First-principles data

Q: What does PET-OMat-S (machine-learned potential) give for a (100) slab of Ru3Co4 in C2/m (8.2 Å thick)?
A: The surface energy is 2.4 J/m2.

Q: What does MACE-MPA-0 (machine-learned potential) give for Hf2ZrTiO8 in I-42m?
A: The average volume per atom is 11 Å³/atom.

Q: What does GGA-PBEsol give for a nanosheet of ZrSnS2Se2?
A: The work function is 6.3 eV.

Q: What does PET-OMat-S (machine-learned potential) give for IrCoSi2 in P21?
A: The formation enthalpy is -0.6 eV per atom.